Simulation summary

CCSD(T) (PySCF, basis: jun-cc-pV(T+d)Z, threshold: 3e-05) run on In(SH) insertion into H3Si-SiH3 finished: energy barrier of the insertion reaction = 165.37 kJ/mol, net energy change from reactants to products = -7.91 kJ/mol, singlet–triplet splitting of the attacking species = 260.82 kJ/mol
MP2 (Psi4) run on the insertion of Ga(PH2) into H3Si-GeH3 finished: energy barrier of the insertion reaction = 76.95 kJ/mol, net energy change from reactants to products = -88.82 kJ/mol, singlet–triplet splitting of the attacking species = 198.27 kJ/mol
OrbMol (a learned potential, on PBE0 structures) run on the insertion of GeHBr into H3C-SiH3 finished: energy barrier of the insertion reaction = 100.47 kJ/mol, net energy change from reactants to products = -111.90 kJ/mol, singlet–triplet splitting of the attacking species = 156.26 kJ/mol
MP2 (PySCF) run on GaBr insertion into H3Si-SnH3 finished: energy barrier of the insertion reaction = 113.31 kJ/mol, net energy change from reactants to products = -34.73 kJ/mol
OrbMol (a learned potential, on PBE0 structures) run on GeH(CH3) insertion into H3Si-SiH3 finished: energy barrier of the insertion reaction = 11.85 kJ/mol, net energy change from reactants to products = -179.90 kJ/mol, singlet–triplet splitting of the attacking species = 106.73 kJ/mol
CCSD(T) (Psi4, basis: jun-cc-pV(T+d)Z) run on SiH(NH2) insertion into H3C-SiH3 finished: energy barrier of the insertion reaction = 114.59 kJ/mol, singlet–triplet splitting of the attacking species = 169.53 kJ/mol
ωB97M-V (PySCF) run on the insertion of GeH2 into H3C-SiH3 finished: energy barrier of the insertion reaction = 82.19 kJ/mol, net energy change from reactants to products = -132.99 kJ/mol, singlet–triplet splitting of the attacking species = 116.28 kJ/mol